With HSE06 (partly with r2SCAN force constants) + T-matrix and Boltzmann transport, we obtain for F on C's site in C (space group Fd-3m) (neutral, 1 unpaired electron, 1e20 defects/cm³, 300 K, relaxation-time approximation) (remark: the same calculation in r2SCAN missed its lab check; leaves out scattering by the defect's spin or reorientation; from a small supercell, whose images affect the defect strongly) a phonon frequency (below which 50% of the heat is carried) of 5.1 THz and a phonon mean free path (below which 50% of the heat is carried) of 2500 nm.
Calculations on a substitutional C impurity at the Al site (C_Al) in B3 AlP (charge state +1, free-carrier scattering neglected, defect concentration 1 × 10²⁰ cm⁻³, T = 300 K, RTA) with PBEsol (partly with r2SCAN force constants) + T-matrix and Boltzmann transport (remark: the same calculation in r2SCAN missed its lab check on dopants that give free carriers; the defect's scattering is probably a little low) yield a phonon frequency (below which 50% of the heat is carried) of 2.1 THz and a phonon mean free path (below which 50% of the heat is carried) of 440 nm.
With r2SCAN + T-matrix and Boltzmann transport, we obtain for Co on Mg's site in MgO (space group Fm-3m) (neutral, 3 unpaired electrons, 1e20 defects/cm³, 300 K, relaxation-time approximation) (remark: this method missed its lab check; leaves out scattering by the defect's spin or reorientation) a phonon frequency (below which 50% of the heat is carried) of 6.5 THz and a phonon mean free path (below which 50% of the heat is carried) of 28 nm.
Calculations on a substitutional Mo impurity at the Ga site (Mo_Ga) in zinc-blende GaP (space group F4̄3m, no. 216) (charge state +1, 2 unpaired electrons, free-carrier scattering neglected, defect concentration 1 × 10²⁰ cm⁻³, T = 300 K, RTA) with HSE06 (partly with r2SCAN force constants) + T-matrix and Boltzmann transport (remark: the same calculation in r2SCAN missed its lab check on dopants that give free carriers; the defect's scattering is probably a little low; leaves out scattering by the defect's spin or reorientation; from a small supercell, whose images affect the defect strongly) yield a phonon frequency (below which 50% of the heat is carried) of 1.8 THz and a phonon mean free path (below which 50% of the heat is carried) of 670 nm.
With HSE06 (partly with r2SCAN force constants) + T-matrix and Boltzmann transport, we obtain for O on As's site in zinc-blende AlAs (space group F-43m) (charge -1, O relaxed off the site, no free-carrier scattering, 1e20 defects/cm³, 300 K, relaxation-time approximation) (remark: the same calculation in r2SCAN missed its lab check on dopants that give free carriers; the defect's scattering is probably a little low) a phonon frequency (below which 50% of the heat is carried) of 1.5 THz and a phonon mean free path (below which 50% of the heat is carried) of 280 nm.
With r2SCAN + T-matrix and Boltzmann transport, we obtain for a substitutional Au impurity at the C site (Au_C) in 4H-SiC (4H, hexagonal carbon site, +3 charge state, defect density 1e20 cm⁻³, electron-phonon scattering neglected, relaxation time approximation at 300 K) (remark: this method missed its lab check on dopants that give free carriers; the defect's scattering is probably a little low) a phonon frequency (below which 50% of the heat is carried) of 5.5 THz and a phonon mean free path (below which 50% of the heat is carried) of 150 nm.
With r2SCAN + T-matrix and Boltzmann transport, we obtain for a substitutional C impurity at the B site (C_B) in cubic BAs (space group F4̄3m, no. 216) (charge state +1, free-carrier scattering neglected, defect concentration 1 × 10²⁰ cm⁻³, T = 300 K, RTA) (remark: this method missed its lab check on dopants that give free carriers) a phonon frequency (below which 50% of the heat is carried) of 5.2 THz and a phonon mean free path (below which 50% of the heat is carried) of 500 nm.
With PBEsol (partly with r2SCAN force constants) + T-matrix and Boltzmann transport, we obtain for an interstitial Mo atom (Moᵢ) in diamond cubic Si (space group Fd3̄m, no. 227) (1e20 neutral defects per cm³ at 300 K, in the relaxation time approximation) (remark: the same calculation in r2SCAN missed its lab check; from a small supercell, whose images affect the defect strongly) a phonon frequency (below which 50% of the heat is carried) of 1.3 THz and a phonon mean free path (below which 50% of the heat is carried) of 1400 nm.